First-principles data

compound, space group, case, method, result
orthorhombic SnGeS3Se, Ima2, ε_biax = +1.5% in the (001) plane, DFT-r2SCAN, "elastic strain energy 2.983 meV atom⁻¹; average in-plane normal stress (+ tensile, − compressive) 1.487 GPa"
orthorhombic CrSb2, Pnn2, under uniaxial strain of -3.6% in the [010] direction, CHGNet 0.3.0 (machine-learned potential), elastic strain energy 2.368 meV atom⁻¹; applied uniaxial stress (σ > 0 for tension) -0.850 GPa
SiGe, R-3m, +1% biaxial strain in the (10-10) plane, PET-OMat-S (machine-learned potential), "elastic strain energy 2.147 meV atom⁻¹; average in-plane normal stress (+ tensile, − compressive) 1.567 GPa"
SnSi3, R3m, "+1.5% biaxial strain in the (0001) plane, other dimensions held", DFT-PBEsol, "elastic strain energy 5.383 meV atom⁻¹; average in-plane normal stress (+ tensile, − compressive) 2.410 GPa"
CuAu-ordered Ga0.5Al0.5As, P-4m2, under uniaxial strain of -1.5% in the [100] direction, MACE-MPA-0 (machine-learned potential), elastic strain energy 1.597 meV atom⁻¹; applied uniaxial stress (σ > 0 for tension) -1.451 GPa
orthorhombic PdSeS, Pca21, "under uniaxial strain of +3% in the [010] direction, other dimensions fixed", rev-vdW-DF2, elastic strain energy 1.197 meV atom⁻¹; applied uniaxial stress (σ > 0 for tension) 0.658 GPa
tridymite-type AlPO4, P63mc, ε_biax = +2.4% in the (0001) plane, PET-OMAD-S (machine-learned potential), "elastic strain energy 13.04 meV atom⁻¹; average in-plane normal stress (+ tensile, − compressive) 4.896 GPa"
monoclinic Ta5NbC2N4, Cm, "under uniaxial strain of +3% in the [001] direction, other dimensions fixed", PET-OMat-S (machine-learned potential), elastic strain energy 15.31 meV atom⁻¹; applied uniaxial stress (σ > 0 for tension) 13.59 GPa